{"formula": "GeAs4Se7", "sg": "P-3m1", "case": "electrons", "xc": "r²SCAN with spin–orbit coupling", "remark": "The undoped crystal's own electrons and holes change the coefficient by 10 μV/K or more up to 10¹⁸ per cm³ at 600 K and up to 10¹⁹ at 900 K, and the second set's often at heavier doping and lower temperature too. Those values hang on the gap, and on giving electrons and holes the same relaxation time. r2SCAN usually makes a gap too narrow. HSE06 gives these bands a gap of 0.66 eV", "highest power factor over relaxation time (300 K) [×10¹⁰ W/(m K² s)]": 14, "highest power factor over relaxation time (600 K) [×10¹⁰ W/(m K² s)]": 39, "highest power factor over relaxation time (900 K) [×10¹⁰ W/(m K² s)]": 58}
{"formula": "trigonal Ba3ZnTa2O9", "sg": "#164", "case": "holes in the valence band", "xc": "HSE06 with spin–orbit coupling", "highest power factor over relaxation time (300 K) [×10¹⁰ W/(m K² s)]": 40, "highest power factor over relaxation time (600 K) [×10¹⁰ W/(m K² s)]": 63, "highest power factor over relaxation time (900 K) [×10¹⁰ W/(m K² s)]": 68}
{"formula": "monoclinic La2ScInO6", "sg": "#14", "case": "holes in the valence band", "xc": "HSE06 with spin–orbit coupling", "highest power factor over relaxation time (with a coefficient of at least 100 microvolt per K, 300 K) [×10¹⁰ W/(m K² s)]": 8.5}
{"formula": "4H-ZnS", "sg": "#186", "case": "holes in the valence band", "xc": "HSE06 with spin–orbit coupling", "highest power factor over relaxation time (300 K) [×10¹⁰ W/(m K² s)]": 10, "highest power factor over relaxation time (600 K) [×10¹⁰ W/(m K² s)]": 29, "highest power factor over relaxation time (900 K) [×10¹⁰ W/(m K² s)]": 49}
{"formula": "tetragonal PbTiO4", "sg": "#109", "case": "conduction electrons", "xc": "HSE06 with spin–orbit coupling", "highest power factor over relaxation time (with a coefficient of at least 100 microvolt per K, 300 K) [×10¹⁰ W/(m K² s)]": 3.6, "highest power factor over relaxation time (with a coefficient of at least 100 microvolt per K, 600 K) [×10¹⁰ W/(m K² s)]": 19, "highest power factor over relaxation time (with a coefficient of at least 100 microvolt per K, 900 K) [×10¹⁰ W/(m K² s)]": 38}
{"formula": "triclinic Na3H5Se4O16", "sg": "#2", "case": "holes in the valence band", "xc": "r²SCAN with spin–orbit coupling", "remark": "The holes are so heavy that they may hop rather than move in bands, which the calculation assumes", "highest power factor over relaxation time (600 K) [×10¹⁰ W/(m K² s)]": 4.9, "highest power factor over relaxation time (900 K) [×10¹⁰ W/(m K² s)]": 4.9}
{"formula": "monoclinic CsCu2ICl2", "sg": "#11", "case": "holes in the valence band", "xc": "HSE06 with spin–orbit coupling", "highest power factor over relaxation time (300 K) [×10¹⁰ W/(m K² s)]": 5.6, "highest power factor over relaxation time (600 K) [×10¹⁰ W/(m K² s)]": 7.8, "highest power factor over relaxation time (900 K) [×10¹⁰ W/(m K² s)]": 8.0}
{"formula": "Sr2AuP", "sg": "P21/m", "case": "holes", "xc": "HSE06 with spin–orbit coupling", "highest power factor over relaxation time (300 K) [×10¹⁰ W/(m K² s)]": 15, "highest power factor over relaxation time (600 K) [×10¹⁰ W/(m K² s)]": 41, "highest power factor over relaxation time (900 K) [×10¹⁰ W/(m K² s)]": 59}
{"formula": "orthorhombic Ba2Ge", "sg": "#62", "case": "holes in the valence band", "xc": "HSE06 with spin–orbit coupling", "highest power factor over relaxation time (300 K) [×10¹⁰ W/(m K² s)]": 9.4, "highest power factor over relaxation time (600 K) [×10¹⁰ W/(m K² s)]": 22, "highest power factor over relaxation time (900 K) [×10¹⁰ W/(m K² s)]": 32}
{"formula": "Y2ZnS4", "sg": "Pnma", "case": "holes", "xc": "r²SCAN with spin–orbit coupling", "highest power factor over relaxation time (with a coefficient of at least 100 microvolt per K, 300 K) [×10¹⁰ W/(m K² s)]": 7.6}
{"formula": "Ba3BiN", "sg": "P63/mmc", "case": "electrons", "xc": "HSE06 with spin–orbit coupling", "highest power factor over relaxation time (with a coefficient of at least 100 microvolt per K, 300 K) [×10¹⁰ W/(m K² s)]": 6.3, "highest power factor over relaxation time (with a coefficient of at least 100 microvolt per K, 600 K) [×10¹⁰ W/(m K² s)]": 31}
{"formula": "trigonal ordered Mg0.8Cd0.2Te", "sg": "#156", "case": "conduction electrons", "xc": "r²SCAN with spin–orbit coupling", "highest power factor over relaxation time (with a coefficient of at least 100 microvolt per K, 600 K) [×10¹⁰ W/(m K² s)]": 2.8}
{"formula": "triclinic Ba3Nb2O2(PO4)4", "sg": "#2", "case": "holes in the valence band", "xc": "r²SCAN with spin–orbit coupling", "highest power factor over relaxation time (900 K) [×10¹⁰ W/(m K² s)]": 7.6}
{"formula": "tetragonal SrSnP", "sg": "#129", "case": "conduction electrons", "xc": "HSE06 with spin–orbit coupling", "highest power factor over relaxation time (600 K) [×10¹⁰ W/(m K² s)]": 0.69, "highest power factor over relaxation time (900 K) [×10¹⁰ W/(m K² s)]": 1.9}
{"formula": "hexagonal ZnIn2S4", "sg": "#164", "case": "holes in the valence band", "xc": "r²SCAN with spin–orbit coupling", "remark": "The undoped crystal's own electrons and holes change the coefficient by 10 μV/K or more up to 10¹⁹ per cm³ at 600 K and up to 10²⁰ at 900 K, and the second set's often at heavier doping and lower temperature too. Those values, of which some even have their sign reversed, hang on the gap, and on giving electrons and holes the same relaxation time. r2SCAN usually makes a gap too narrow. HSE06 gives these bands a gap of 1.00 eV", "highest power factor over relaxation time (300 K) [×10¹⁰ W/(m K² s)]": 8.9, "highest power factor over relaxation time (600 K) [×10¹⁰ W/(m K² s)]": 15, "highest power factor over relaxation time (900 K) [×10¹⁰ W/(m K² s)]": 22}
{"formula": "BaAgBiSe3", "sg": "P21/m", "case": "holes", "xc": "HSE06 with spin–orbit coupling", "highest power factor over relaxation time (900 K) [×10¹⁰ W/(m K² s)]": 16}
{"formula": "triclinic LiHC2O2", "sg": "#2", "case": "holes in the valence band", "xc": "HSE06 with spin–orbit coupling", "highest power factor over relaxation time (300 K) [×10¹⁰ W/(m K² s)]": 18, "highest power factor over relaxation time (600 K) [×10¹⁰ W/(m K² s)]": 26, "highest power factor over relaxation time (900 K) [×10¹⁰ W/(m K² s)]": 29}
{"formula": "orthorhombic LaMgB3O7", "sg": "#67", "case": "conduction electrons", "xc": "HSE06 with spin–orbit coupling", "highest power factor over relaxation time (300 K) [×10¹⁰ W/(m K² s)]": 17, "highest power factor over relaxation time (600 K) [×10¹⁰ W/(m K² s)]": 36, "highest power factor over relaxation time (900 K) [×10¹⁰ W/(m K² s)]": 48}
{"formula": "orthorhombic Ce(AsO4)F", "sg": "#62", "case": "holes in the valence band", "xc": "r²SCAN with spin–orbit coupling", "highest power factor over relaxation time (900 K) [×10¹⁰ W/(m K² s)]": 14}
{"formula": "orthorhombic In4Se3", "sg": "#58", "case": "conduction electrons", "xc": "r²SCAN with spin–orbit coupling", "remark": "The undoped crystal's own electrons and holes change the coefficient by 10 μV/K or more up to 10¹⁸ per cm³ at 600 K and up to 10¹⁹ at 900 K, and the second set's often at heavier doping and lower temperature too. Those values hang on the gap, and on giving electrons and holes the same relaxation time. r2SCAN usually makes a gap too narrow. HSE06 gives these bands a gap of 0.59 eV", "highest power factor over relaxation time (with a coefficient of at least 100 microvolt per K, 900 K) [×10¹⁰ W/(m K² s)]": 34}
{"formula": "hexagonal Sr3(BO3)As", "sg": "#194", "case": "conduction electrons", "xc": "HSE06 with spin–orbit coupling", "highest power factor over relaxation time (300 K) [×10¹⁰ W/(m K² s)]": 8.1, "highest power factor over relaxation time (600 K) [×10¹⁰ W/(m K² s)]": 24, "highest power factor over relaxation time (900 K) [×10¹⁰ W/(m K² s)]": 38}
{"formula": "orthorhombic BaSrMgP2", "sg": "#36", "case": "conduction electrons", "xc": "r²SCAN with spin–orbit coupling", "highest power factor over relaxation time (with a coefficient of at least 100 microvolt per K, 600 K) [×10¹⁰ W/(m K² s)]": 24}
{"formula": "Ba3SrSi2", "sg": "Pmc21", "case": "holes", "xc": "HSE06 with spin–orbit coupling", "highest power factor over relaxation time (300 K) [×10¹⁰ W/(m K² s)]": 8.1, "highest power factor over relaxation time (600 K) [×10¹⁰ W/(m K² s)]": 20}
{"formula": "hexagonal ordered In0.25Al0.75Te", "sg": "#186", "case": "conduction electrons", "xc": "r²SCAN with spin–orbit coupling", "remark": "The undoped crystal's own electrons and holes change the coefficient by 10 μV/K or more up to 10¹⁸ per cm³ at 900 K, and the second set's often at heavier doping and lower temperature too. Those values hang on the gap, and on giving electrons and holes the same relaxation time. r2SCAN usually makes a gap too narrow. HSE06 gives these bands a gap of 1.27 eV", "highest power factor over relaxation time (with a coefficient of at least 100 microvolt per K, 300 K) [×10¹⁰ W/(m K² s)]": 15}
{"formula": "trigonal CaAgAlF6", "sg": "#163", "case": "holes in the valence band", "xc": "HSE06 with spin–orbit coupling", "remark": "The holes are so heavy that they may hop rather than move in bands, which the calculation assumes", "highest power factor over relaxation time (300 K) [×10¹⁰ W/(m K² s)]": 15}
{"formula": "triclinic ZrC5H5Br3", "sg": "#2", "case": "conduction electrons", "xc": "r²SCAN with spin–orbit coupling", "remark": "The electrons are so heavy that they may hop rather than move in bands, which the calculation assumes", "highest power factor over relaxation time (300 K) [×10¹⁰ W/(m K² s)]": 3.7}
{"formula": "ZnPtTeO6", "sg": "P-31c", "case": "electrons", "xc": "HSE06 with spin–orbit coupling", "highest power factor over relaxation time (300 K) [×10¹⁰ W/(m K² s)]": 11, "highest power factor over relaxation time (600 K) [×10¹⁰ W/(m K² s)]": 23, "highest power factor over relaxation time (900 K) [×10¹⁰ W/(m K² s)]": 31}
{"formula": "Bi4GeTe7", "sg": "P-3m1", "case": "electrons", "xc": "r²SCAN with spin–orbit coupling", "remark": "The undoped crystal's own electrons and holes change the coefficient by 10 μV/K or more up to 10¹⁹ per cm³ at 300 K, up to 10¹⁹ at 600 K and up to 10²⁰ at 900 K, and the second set's often at heavier doping and lower temperature too. Those values, of which some even have their sign reversed, hang on the gap, and on giving electrons and holes the same relaxation time. r2SCAN can close a real gap. HSE06 gives these bands a gap of 0.01 eV", "highest power factor over relaxation time (300 K) [×10¹⁰ W/(m K² s)]": 3.6}
{"formula": "Ca2B2O5", "sg": "P212121", "case": "holes", "xc": "HSE06 with spin–orbit coupling", "remark": "The holes are so heavy that they may hop rather than move in bands, which the calculation assumes", "highest power factor over relaxation time (300 K) [×10¹⁰ W/(m K² s)]": 5.9, "highest power factor over relaxation time (600 K) [×10¹⁰ W/(m K² s)]": 8.1, "highest power factor over relaxation time (900 K) [×10¹⁰ W/(m K² s)]": 9.4}
{"formula": "MgSb4Se7", "sg": "C2/m", "case": "electrons", "xc": "r²SCAN with spin–orbit coupling", "remark": "The undoped crystal's own electrons and holes change the coefficient by 10 μV/K or more up to 10¹⁸ per cm³ at 600 K and up to 10¹⁹ at 900 K, and the second set's often at heavier doping and lower temperature too. Those values hang on the gap, and on giving electrons and holes the same relaxation time. r2SCAN usually makes a gap too narrow. HSE06 gives these bands a gap of 0.57 eV", "highest power factor over relaxation time (with a coefficient of at least 100 microvolt per K, 600 K) [×10¹⁰ W/(m K² s)]": 8.1}
{"formula": "Rb2PtI6", "sg": "Fm-3m", "case": "holes", "xc": "HSE06 with spin–orbit coupling", "highest power factor over relaxation time (with a coefficient of at least 100 microvolt per K, 300 K) [×10¹⁰ W/(m K² s)]": 14}
{"formula": "hexagonal WMoSe3S", "sg": "#187", "case": "conduction electrons", "xc": "HSE06 with spin–orbit coupling", "highest power factor over relaxation time (300 K) [×10¹⁰ W/(m K² s)]": 4.2, "highest power factor over relaxation time (600 K) [×10¹⁰ W/(m K² s)]": 12, "highest power factor over relaxation time (900 K) [×10¹⁰ W/(m K² s)]": 25}